Computed values

Crystal; Space group; System; Theory; Density of electronic states g(E) within roughly 0.2 eV on either side of the Fermi level [states/eV per atom]
Hf2Mo; Cmcm, no. 63; +1% uniaxial deformation along [010]; optB86b-vdW; 1.151
LaCu2HgSi; I4mm; on the lattice of LaZn2HgSi; r²SCAN+SOC; 0.480